Calculated properties

DyNbO4 (C2/c) was studied in r2SCAN, where its elastic constant C46 equals -0.4 GPa. C13H15N3O3 (Cc, no. 9) was studied in r2SCAN+rVV10, where its hole effective mass mh* at 22° to the [10−1] axis equals 7.2 m₀, its mh* (∥ b) equals 16 m₀ and its hole effective mass mh* at 3° to the [101] axis equals 38 m₀. Within r2SCAN, Zr3NiIr2Zn2In (Amm2) is found to have an average QTAIM charge of Zr of 1.65 e, an average QTAIM charge of Ni of -0.82 e, an average QTAIM charge of Ir of -1.92 e, an average QTAIM charge of Zn of -0.13 e and an average QTAIM charge of In of -0.04 e. Within r2SCAN, Pd12Sr2Ge7 (P-6, no. 174) is found to have a minimum Pd–Ge interatomic distance of 2.42 Å and a minimum Sr–Ge interatomic distance of 3.18 Å. The 193Ir Mössbauer spectrum of ZnIrY2C (P4/mmm, no. 123) was studied in r2SCAN, where its isomeric shift of iridium referred to Ir metal equals 1.22 mm/s. Within r2SCAN+rVV10, Ba4TeSe3 (I4/mmm, no. 139) is found to have an electron DOS mass mde of 0.71 m₀, an effective DOS Nc (T = 300 K) of 1.5e+19 cm⁻³, an energy separation to the next conduction band of 0.00 eV, an effective mass of holes of 0.74 m₀, a hole density-of-states effective mass of 2.0 m₀ and an effective DOS Nv (T = 300 K) of 7.2e+19 cm⁻³. Mo3Ba2O10 (C2/m, no. 12) was studied in r2SCAN+U, where its E_f equals -2.45 eV atom⁻¹. Al8Ni2Ca (Pbam, no. 55) was studied in r2SCAN, where its density of states at the Fermi level equals 0.31 per eV per atom.